## BeN<sub>4</sub>Si<sub>2</sub>Sr (P-62c)
evGW0 results
calculated band-gap energy: 4.9 eV

## CdRe2O8 (P-3m1)
r2SCANh results
calculated band-gap energy: 5.7 eV